compound & symmetry & system & functional & remark & result \\
\hline
cubic Y$_2$O$_3$ & Ia$\bar{3}$, cubic & Y-site Sb, charge -3, spin 1/2, on the Y site with 6 O at a mean 2.28 Å, about C2 symmetry, nucleus: Y with 6 O at 2.19 to 2.35 Å, 5.85 Å from the atom with the most spin, mean of 2 alike & DD-PBE0 on HSE06 geometries & this charge is never the stable one & spin-up minus spin-down electron count in the atom's Voronoi cell 0.003 electrons \\
Mo & Im$\bar{3}$m, cubic & Ta-H pair (Ta on Mo's site and interstitial H), 108-site supercell, pair separation 2.85 Å, 2 common host neighbors, H coordinated by 4 Mo & r2SCAN & not checked against measurements & binding energy (positive for attraction) 0.050 eV \\
Ni1 Si2 & Fm$\bar{3}$m, cubic & H trapped at a vacancy of Si, H coordinated by 1 Ni and 1 Si & r2SCAN & - & minimum H-Ni distance 1.57 Å; minimum H-Si distance 1.69 Å; d(H–V_Si) with the vacancy at the nearest ideal Si site 1.10 Å \\
reaction Ru(CH2CHCHCH2)(PhEt)* → Ru(cyclo[C(CHCH3)CHCHCHCHCH])(CH2CHCHCH2)* + H* on Ru(0001) precovered with 7.5 CO per nm² & - & 1.59 nm² cell, PhEt: ethylbenzene & optB88-vdW//rev-vdW-DF2 & the same calculation in rev-vdW-DF2 missed its lab check on clean surfaces' barriers; an adsorbate's ring lies on the surface, and has nearly left its metal; an adsorbed state may be short-lived & transition-state energy relative to the adsorbed reactant 0.74 eV \\